Crystal  System  Method  Remark  Result
the reaction SiH3SiH2* → SiH3* + SiH2* on Mo(321)  -  optB88-vdW//rev-vdW-DF2  not checked against measurements; an adsorbate has partly split  reaction energy (each species adsorbed separately) -1.15 eV
the reaction CH2CHCC* → CHCHCC* + H* on Ru(10-15)  -  RPBE//rev-vdW-DF2  not checked against measurements  reaction energy (each species adsorbed separately) 0.15 eV
amorphous SiO2 with 4.1 OH/nm²  reaction [C6H4N3]* + MoO2Cl2 → Cl* + [C6H4N3]MoO2Cl at a full inhibitor layer of benzotriazole (bound by benzotriazole + OH* → C6H4N3* + H2O; 2.1 per nm²), less one molecule per cell,, cell footprint 1.45 nm²  optB88-vdW//r2SCAN+rVV10  not checked against measurements; one patch of a glass that a learned potential made; the reference layer relaxed to a lower form; the separated products may be too high; the slab has a lower form  reaction energy (from the separated reactants to the separated products) 0.97 eV